| Compound | Functional | Remark | Adatom binding energy relative to the free atom (negative = bound) [eV] |
|---|---|---|---|
| isolated Mo adatom on Co(0001) with 25% In in the top layer | RPBE | the same calculation in r2SCAN+rVV10 missed its lab check on metal adatoms; the adatom is metastable, as it's lower once it enters or rearranges the surface; the added element's arrangement is assumed | -3.372 |
| isolated Ru adatom on Cu(111) with 25% Mo in the top layer | DFT (PBEsol) | the same calculation in r2SCAN+rVV10 missed its lab check on metal adatoms; the adatom is metastable, as it's lower once it enters or rearranges the surface; the added element's arrangement is assumed | -6.076 |
| adsorbed Cl monomer on clean α-Al2O3(0001) | DFT (PBEsol) | not checked against measurements | -1.954 |
| isolated Cu adatom on Rh(111) under 1.5% biaxial compressive strain | r²SCAN+rVV10 | this method missed its lab check on metal adatoms; the slab's magnetism may be an artefact | -3.437 |
| a single Cu adatom on Pt(111) | r²SCAN+rVV10 | this method missed its lab check on metal adatoms; the program warned about an electronic state | -3.730 |
| isolated Cu adatom on Ir(111) under 3% biaxial compressive strain | r²SCAN+rVV10 | this method missed its lab check on metal adatoms | -3.574 |
| individual Fe adatom on the (100) face of iron | r²SCAN+rVV10 | this method missed its lab check on metal adatoms | -4.039 |
| isolated Mo atom on TiN(111) capped with a complete layer of O on the lattice sites of the next N layer | rev-vdW-DF2 | the same calculation in r2SCAN+rVV10 missed its lab check on metal adatoms; an idealized termination | -3.726 |
| single Pt adatom on monolayer MoS2 | HSE06+D3(BJ)//r²SCAN+rVV10 | the same calculation in r2SCAN+rVV10 missed its lab check on metal adatoms | -2.999 |
| lone Au adatom on H/Si(111) with every first-layer Si atom bearing one H | r²SCAN+rVV10 | this method missed its lab check on metal adatoms; it has partly or wholly broken a bond of the surface | -1.614 |
| Pt monomer on Al(111) | DFT (PBEsol) | the same calculation in r2SCAN+rVV10 missed its lab check on metal adatoms | -6.728 |
| individual W adatom on the (100) face of tungsten | r²SCAN+rVV10 | this method missed its lab check on metal adatoms; probably depends on the cell's size; the program warned about an electronic state; the slab's magnetism may be an artefact | -7.750 |
| single Ni adatom on monolayer WSe2 | rev-vdW-DF2 | the same calculation in r2SCAN+rVV10 missed its lab check on metal adatoms; the program warned about an electronic state | -2.789 |
| a single F adatom on bare GaN(10-10) | r²SCAN+rVV10 | not checked against measurements | -3.955 |
| isolated W adatom on Ru(0001) with 25% Si in the top layer | RPBE | the same calculation in r2SCAN+rVV10 missed its lab check on metal adatoms; the added element's arrangement is assumed | -5.893 |
| isolated Mo adatom on Ta(110) with 25% Zr in the top layer | RPBE | the same calculation in r2SCAN+rVV10 missed its lab check on metal adatoms; the added element's arrangement is assumed | -4.803 |
| W monomer on Mo(110) | r²SCAN+rVV10 | this method missed its lab check on metal adatoms | -6.472 |
| single carbon adatom on the clean tantalum-terminated (0001) surface of θ-TaN | rev-vdW-DF2 | not checked against measurements | -8.022 |